First-principles data

Formula, System, Functional, Remark, Result
oxidation of Ge(SiH3)F2–SiH3 (SiGe model cluster) at the Ge–Si bond by CH3COOOH(aq), "3 further explicit waters, etchant at 1 mol/L, multistep oxidation", PBE0-D3(BJ)/SMD//B3LYP-D4, this method missed its lab check; ωB97M-V's barriers for Ge and SiGe are far above those from measured etch rates, "maximum Gibbs energy rise from the reactants or any minimum to a later transition state at 25 °C 66.7 kJ/mol; log10 k (Eyring, per bond, k in s⁻¹, 25 °C, 1 M etchant) 1.1"
the aqueous cleavage of the Mo-O bond of MoO2(OH)-OMoO2OH (a cluster model of MoO3) by HCl, "3 further explicit waters, etchant at 1 mol/L, its parts already together, a path on which the metal first binds the new group", r²SCAN-D4/SMD//B3LYP-D4, "this method missed its lab check; the metal has fewer neighbors than in many solids, so may react far more easily than its film; the metal may hold too few waters; ωB97M-V's barriers on metals are below measured ones; forms with a further bridge, which can be much lower, were left out", maximum Gibbs energy rise from the reactants or any minimum to a later transition state at 25 °C 80.5 kJ/mol; log10 of the per-bond transition state theory rate in s⁻¹ at 25 °C with 1 M preformed etchant complex -1.3
H2O2-mediated Sn–O bond scission in the SnO2 model cluster Sn(OH)3-OSn(OH)3 in water without cleavage of the etchant's O–O bond, "3 further explicit waters, etchant at 1 mol/L, a path on which the metal first binds the new group", PBE0-D3(BJ)/SMD//B3LYP-D4, "this method missed its lab check; the metal has fewer neighbors than in many solids, so may react far more easily than its film; the metal may hold too few waters; ωB97M-V's barriers on metals are below measured ones; forms with a further bridge, which can be much lower, were left out", "maximum Gibbs energy rise from the reactants or any minimum to a later transition state at 25 °C 46.4 kJ/mol; log10 k (Eyring, per bond, k in s⁻¹, 25 °C, 1 M etchant) 4.7"
aqueous cleavage of the Si-Si bond of SiH2(OH)-SiH2BH3⁻ (a cluster model of boron-doped silicon) by OH⁻, "3 further explicit waters, etchant at 1 mol/L, associative path", DLPNO-CCSD(T)/CBS//B3LYP-D4 plus ωB97M-V/SMD solvation, "this method missed its lab check; continuum solvation is poor at so high a charge; B3LYP-D4 and ωB97M-V disagree, so the saddle may be misplaced", "maximum Gibbs energy rise from the reactants or any minimum to a later transition state at 25 °C 95.9 kJ/mol; log10 k (Eyring, per bond, k in s⁻¹, 25 °C, 1 M etchant) -4.0"
oxidation of GeH3–SiH3 (SiGe model cluster) at the Ge–Si bond by CH3COOOH(aq), "3 further explicit waters, etchant at 1 mol/L, an alternative to the lowest path found, multistep oxidation", ωB97M-V/SMD//B3LYP-D4, this method missed its lab check; ωB97M-V's barriers for Ge and SiGe are far above those from measured etch rates, maximum Gibbs energy rise from the reactants or any minimum to a later transition state at 25 °C 119.9 kJ/mol
"Ga(OH)2(H2O)-OIn(OH)2(H2O) + HCl reaction in water (Ga-O cleavage, cluster model of In, Ga, Zn or Sn oxide, e.g. IGZO, ITO)", "3 further explicit waters, etchant at 1 mol/L, its parts already together, a path on which the metal first binds the new group", PBE0-D3(BJ)/SMD//B3LYP-D4, "this method missed its lab check; rough, as its top isn't a saddle; the metal has fewer neighbors than in many solids, so may react far more easily than its film; the metal may hold too few waters; ωB97M-V's barriers on metals are below measured ones; forms with a further bridge, which can be much lower, were left out", maximum Gibbs energy rise from the reactants or any minimum to a later transition state at 25 °C 32.6 kJ/mol; log10 of the per-bond transition state theory rate in s⁻¹ at 25 °C with 1 M preformed etchant complex 7.1
cleavage of the Ge–O bond in GeH3-OH by aqueous HF, "3 further explicit waters, etchant at 1 mol/L, associative path", LC-ωPBE-D3(BJ)/SMD//B3LYP-D4, this method missed its lab check, "maximum Gibbs energy rise from the reactants or any minimum to a later transition state at 25 °C 64.7 kJ/mol; log10 k (Eyring, per bond, k in s⁻¹, 25 °C, 1 M etchant) 1.5"
the aqueous cleavage of the Si-O bond of Si(OH)2F-OSi(OH)3 (a cluster model of SiO2) by water (helped by H3PO4), "3 further explicit waters, etchant at 1 mol/L, associative path", PBE0-D3(BJ)/SMD//B3LYP-D4, this method missed its lab check, "maximum Gibbs energy rise from the reactants or any minimum to a later transition state at 25 °C 46.6 kJ/mol; log10 k (Eyring, per bond, k in s⁻¹, 25 °C, 1 M etchant) 4.6"